DFT results

According to PBEsol (partly with r2SCAN force constants) + T-matrix and Boltzmann transport, boron incorporated on the gallium sublattice in ZnInGaO₄ (space group R3m) (ordered model, neutral, 1e20 defects/cm³, averaged over directions) (remark: the same calculation in r2SCAN missed its lab check; the real, disordered material conducts heat much less well; probably a little high, from the phonon mesh) has a reduction in lattice thermal conductivity at 300 K of 17 % and a 300 K thermal resistivity rise due to defects of 8.6 m K/kW.